Calculated properties

Crystal  Case  Theory  Remark  Result
a-SiO$_{2}$ (4.1 OH/nm²)  bis(2,4-dimethylpentadienyl)ruthenium adsorbed on a full inhibitor layer of (dimethylamino)trimethylsilane (bound by SiMe3(NMe2) + H* → SiC3H9* + C2H7N; 2.8 per nm²), less one molecule per cell,, surface cell area 1.45 nm²  r2SCAN+rVV10  not checked against measurements; one patch of a glass that a learned potential made; the slab has a lower form  energy change on adsorption of the intact molecule (negative if bound) -0.75 eV
a-InGaZnO$_{4}$ (cooling rate 270 K/ps)  O atom (bonded to 2 In, 1 Ga and 1 Zn; 3.56 Å from the defect) at an O vacancy (charge 0; the missing O was bonded to 1 In and 2 Ga; nearest metals Ga at 1.4 Å, Ga at 1.5 Å, In at 2.3 Å, In at 3.3 Å and In at 3.7 Å)  LAK on r2SCAN geometries  such values missed their lab check; a learned potential made the glass; includes a lasting rearrangement of the glass  C_Q(¹⁷O) 2.61 MHz
gas-phase dissociative electron attachment e⁻ + SiEtF3 → SiF3 + C2H5⁻  -  ωB97M-V//ωB97X-D3(BJ)  not checked against measurements  thermochemical reaction threshold ΔE(0 K) 4.48 eV
amorphous In-Ga-Zn oxide (In:Ga:Zn = 3:1:2)  O atom (bonded to 2 In and 2 Zn; 2.98 Å from the defect) at interstitial H (charge -1; as a hydroxyl; nearest metals Ga at 2.3 Å, In at 2.7 Å, In at 2.7 Å, Zn at 3.1 Å and In at 3.2 Å)  r²SCAN  not checked against measurements; a learned potential made the glass; metals trap two of the electrons, and in HSE06 such forms are almost never as stable as charge +1; includes a lasting rearrangement of the glass; without the cell's charged background, about 0.2 eV higher per unit of positive charge; with the core hole its sign may differ  initial-state oxygen 1s core-electron binding energy minus its mean value in the film without defects -0.14 eV; defect-induced initial-state shift in the O 1s binding energy of the same atom -0.10 eV
layered hexagonal AlN (layers constrained to be planar) with 25% of the cations replaced by Sc atoms that fill adjacent basal planes one after another  Al$_{36}$Sc$_{12}$N$_{48}$ cell at its equilibrium lattice parameters  r2SCAN+rVV10  not checked against measurements  total energy relative to the wurtzite structure 130.0 meV per formula unit
clean (0001) facet of Ru  tricarbonyl(trimethylenemethane)ruthenium adsorbed on a full inhibitor layer of acetylacetone (enol) (bound by Hacac → C5H7O2* + ½ H2; 2.5 per nm²), less one molecule per cell,, lateral cell area 1.57 nm², under 10 Pa of gas  transition-state theory on optB88-vdW//r2SCAN+rVV10  not checked against measurements; it binds more strongly between the inhibitors; with estimated vibrations  log₁₀ of the equilibrium fractional surface coverage of the undissociated molecule at 250 °C, reactions excluded -6.3
CH$_{4}$ on Rh(111) with 7.9 preadsorbed CH$_{3}$ per nm²  supercell area of 1.01 nm²  rev-vdW-DF2  the search may have missed a lower arrangement of the layer  C–H bond length in the adsorbate 1.10 Å
non-crystalline In–Ga–Zn oxide with [In]:[Ga]:[Zn] = 3:1:1  In atom (bonded to 5 O; to 6 O without the defect; 2.37 Å from the defect) at an O vacancy (charge +2; the missing O was bonded to 4 In; nearest metals In at 2.3 Å, In at 2.4 Å, In at 2.5 Å, In at 2.6 Å and In at 3.6 Å)  r²SCAN  not checked against measurements; a learned potential made the glass; without the cell's charged background, about 0.2 eV higher per unit of positive charge; with the core hole its sign may differ  initial-state indium 1s core-electron binding energy minus its mean value in the film without defects 0.84 eV; defect-induced initial-state shift in the In 1s binding energy of the same atom 0.73 eV
non-crystalline In–Ga–Zn oxide with [In]:[Ga]:[Zn] = 1:3:2  Zn atom (bonded to 5 O; to 4 O without the defect; 2.84 Å from the defect) at interstitial H (charge -1; as H on metal; nearest metals Zn at 1.6 Å, Ga at 1.8 Å, Zn at 2.8 Å, Zn at 2.9 Å and Ga at 2.9 Å)  HSE06 on r2SCAN geometries  such values missed their lab check; a learned potential made the glass; usually not the lowest form at this charge  ⁶⁷Zn quadrupole coupling constant (C_Q) -25.9 MHz
bare TiN(100)  reaction [C4H9O3P]H* + HfCl4 → [C4H9O3P]HfCl3* + HCl at a full inhibitor layer of butylphosphonic acid (bound by BuPO3H2 → PC4H10O3* + ½ H2; 5.6 per nm²), 1.78 nm² cell, gas at 10 Pa  transition-state theory on rev-vdW-DF2//r2SCAN+rVV10  not checked against measurements; from a constrained structure, not a true saddle; its electronic state is in doubt; the final products' energy is unknown; with estimated vibrations  log₁₀ of the net reaction rate per surface site (s⁻¹) at 150 °C, side reactions ignored -59.4; log₁₀ of the net reaction rate per surface site (s⁻¹) at 250 °C, side reactions ignored -48.3; log₁₀ of the net reaction rate per surface site (s⁻¹) at 350 °C, side reactions ignored -40.7
gas-phase reaction SnMe3(SiMe3) → SnMe3 + SiMe3  -  PBE0-D3(BJ)  -  length of the Sn-Si bond to the dissociating ligand before dissociation 2.577 Å; Σ(Wiberg-Mayer bond orders) to the leaving ligand 0.89; inverse compliance constant of the breaking bond 132 N/m; Bader charge of the leaving ligand in the reactant -0.01 e; D$_{e}$ to unrelaxed fragments 283 kJ/mol
Hf$_{0.5}$Zr$_{0.5}$O$_{2}$ in the polar orthorhombic Pca2_1 structure with Sc replacing 6.25% of the cations and O vacancies on 1.56% (compensating) and 3.12% (uncompensated) of the O sites  fully relaxed, one Hf$_{15}$Zr$_{15}$Sc$_{2}$O$_{61}$ SQS, lowest unconstrained polarization switching pathway found for 32 f.u.  r²SCAN  not checked against measurements; its saddle is one of uniform reversal; a path that begins at a vacancy wasn't tried  polarization switching barrier 43.5 meV per formula unit
isolated neutral B–Ba diatomic system  lowest electronic state found, head-on collision, vs. center-of-mass energy  scalar-relativistic MP2  not checked against measurements  r$_{min}$(E = 1 eV) 1.907 Å; r$_{min}$(E = 3 eV) 1.717 Å; r$_{min}$(E = 10 eV) 1.446 Å; r$_{min}$(E = 30 eV) 1.184 Å; r$_{min}$(E = 100 eV) 0.890 Å; r$_{min}$(E = 300 eV) 0.636 Å
electron-induced dipolar dissociation of gaseous ScCl$_{2}$(SH) into ScCl$_{2}$⁺ and SH⁻  -  r2SCAN-D4//ωB97X-D3(BJ)  not checked against measurements  thermochemical reaction threshold ΔE(0 K) 8.76 eV
hydroxylated monoclinic HfO2(-111), with 2.3 terminal OH and 2.3 bridging OH per nm²  Si atom (in C6H15O3Si; bonded to 3 O, and to 2 O of the surface) of the adsorbed product of the step O-H* + Si(OEt)4 → O-Si(OEt)3* + EtOH, coverage 0.76 per nm²  r2SCAN ΔSCF on r2SCAN+rVV10 geometries  not checked against measurements; the product may have lower forms  core-level Si 2p3/2 binding-energy shift (relative to Si bonded to 4 O in gaseous Si(OEt)4) -0.35 eV; initial-state part of the Si 2p3/2 shift (relative to Si bonded to 4 O in gaseous Si(OEt)4) 1.02 eV; final-state (screening) part of the Si 2p3/2 shift (relative to Si bonded to 4 O in gaseous Si(OEt)4) -1.37 eV
monoclinic (P21/c) Hf0.5Zr0.5O2 with Ba on 3.12% of the cation sites and compensating vacancies on 1.56% of the O sites  stress-free, one quasi-random Zr16Hf15BaO63 cell  LDA  -  mean static dielectric constant at fixed strain 18.8; lowest eigenvalue of the clamped static dielectric tensor 15.4; middle principal static relative permittivity at fixed strain 19.9; greatest principal value of the static relative permittivity tensor at zero strain change 20.9